First-principles data

compound	case	theory	result
gaseous SbOBr⁻	doublet, anion of: bromooxoantimony	ωB97X-D3(BJ)	Sb-O distance 1.836 Å; Sb-Br distance 2.660 Å; Br-Sb-O angle 105 degrees
first intermediate in the aqueous cleavage of the Sb-O bond of Sb(OH)2-OSb(OH)2 (a cluster model of the native oxide of a III-V compound of Sb) by water	3 further explicit waters, in pure water, associative path; at this point: adduct	B3LYP-D4/C-PCM	Sb-O distance (bond to the leaving group) 2.011 Å
gaseous SbO2⁻	singlet, anion of: antimony dioxide	ωB97X-D3(BJ)	Sb-O distance (center to ligand) 1.838 Å; O-Sb-O angle 111 degrees